DFT results

HfZrO4 in Pc, no. 7, vacant O site neighboring a substitutional Si impurity at the Hf site, ordered alloy, lowest-energy configuration for each charge state
functional: r2SCAN
remark: not checked against measurements
relaxation volume (charge +2, Fermi level at the valence band top): -3.0 Å³
relaxation volume (charge +2, Fermi level at the conduction band bottom): 1.2 Å³
slope of the formation energy with tensile biaxial strain in the (001) plane (charge +2, Fermi level at the valence band top): 47 meV/%
slope of the formation energy with tensile strain under uniaxial stress along [100] (charge +2, Fermi level at the valence band top): -35 meV/%

the gas-phase dissociative electron attachment e⁻ + TeH(NHMe) → Te(NHMe) + H⁻
functional: B2GP-PLYP-D3(BJ)//ωB97X-D3(BJ)
remark: not checked against measurements
thermochemical threshold energy at 0 K: 1.94 eV

reaction SiH4* + F* → SiH3* + HF* on the Mo(110) surface
functional: RPBE//rev-vdW-DF2
remark: not checked against measurements
reaction energy (each species adsorbed separately): 1.10 eV

wurtzite GaN in P6_3mc, no. 186, substitutional Ca impurity at the Ga site, total spin moment of 1 μB in the 0 charge state and 0 μB in the -1 charge state
functional: HSE06
remark: such values missed their lab check
effective phonon energy (charge 0, along the 0/-1 configuration coordinate): 30 meV
relaxation energy (charge -1, from the geometry of charge 0): 0.63 eV
Huang Rhys factor (charge -1, from the geometry of charge 0): 16
effective phonon energy (charge -1, along the 0/-1 configuration coordinate): 34 meV
emission width at 0 K (electron capture at charge 0): 0.41 eV

a-HfO2 with a surface OH coverage of 6.7 per nm², reaction MoCl5 → MoCl4* + Cl* at a full inhibitor layer of acetic acid (bound by AcOH + OH* → C2H3O2* + H2O; 6.7 per nm²), less one molecule per cell,, cell footprint 1.19 nm²
functional: optB88-vdW//r2SCAN+rVV10
remark: not checked against measurements; one patch of a glass that a learned potential made; other bonds change too
reaction energy (from the separated reactants to the adsorbed products): 0.34 eV

C at an interstitial site of the (101)[010] STGB in θ-CuAl2, number of solute atoms per unit GB area = 4.34 nm⁻²
functional: LAK + Landauer transport
remark: the same calculation in r2SCAN missed its lab check on pure metals' clean boundaries; a lower structure of the clean boundary exists
specific resistance added to the clean boundary's: 0.473 fΩ m²
specific resistance: 1.15 fΩ m²
mean electron reflection probability: 52.4 %
Landauer conductance per area: 0.4552 ×10¹⁵ S/m²

gas-phase reaction AlH2(CF3) → AlH(CF3) + H
functional: a collision-limit estimate on ωB97M(2)//PBE0-D3(BJ)
remark: not checked against measurements
log10 of an upper bound on the high-pressure rate constant in s⁻¹ (200 °C): -22.8
log10 of an upper bound on the high-pressure rate constant in s⁻¹ (300 °C): -15.9
log10 of an upper bound on the high-pressure rate constant in s⁻¹ (400 °C): -11.1

first transition state in the aqueous cleavage of the Si-N bond of SiF3-NHSiH3 (a cluster model of silicon nitride) by F⁻ with NH4⁺, 3 further explicit waters, etchant at 1 mol/L, its parts already together, associative path; at this point: Si-F forms
functional: B3LYP-D4/C-PCM
Si-N distance (bond to the leaving group): 1.664 Å
magnitude of the imaginary frequency: 35 cm-1
Si-F distance (forming bond): 2.973 Å
angle between the forming bond and the bond to the leaving group: 67 degrees

interstitial O at the coincidence interface of Al-terminated θ-CuAl2(001) with Ti(0001), solute coverage 1 atom per 1.08 nm², 3:15 coincidence cell, 15° rotation, Ti strained 0.1% and -3.6%
functional: PBEsol
remark: not checked against measurements; an idealized interface, with no sites tried inside the Ti; the partner has distorted; the interface was relaxed in a higher electronic state
segregation energy from an interstitial site in bulk CuAl2 (negative if bound) (most stable site): -1.37 eV

AuAl2 in Fm-3m, no. 225, random distribution of Au on the Al sublattice, concentration 9% on the aluminum sublattice, 5.8 per 100 sites overall
functional: PBEsol
root-mean-square displacement of the atoms from their lattice sites: 0.13 Å
largest principal strain against the perfect crystal at equal volume (in any cell, uncertain by up to 2 points): 0.8 %

gas-phase dissociative electron attachment e⁻ + Rh(NH2)(chd) → Rh(chd)⁻ + NH2, chd: 1,3-cyclohexadiene
functional: ωB97M-V//ωB97X-D3(BJ)
remark: not checked against measurements
thermochemical threshold energy at 0 K: 3.11 eV

the aqueous oxidation of the Si-Si bond of Si(SiH3)(OH)2-SiH3 (a cluster model of silicon) by H2O2, 3 further explicit waters, etchant at 1 mol/L, multistep oxidation
functional: ωB97M-V/SMD//B3LYP-D4
remark: this method missed its lab check; in ωB97M-V/SMD it lies below a neighboring minimum, so is no barrier from that side
Gibbs energy of the first transition state relative to the separated reactants (Si-O forms and H transfer, 25 °C): 68.0 kJ/mol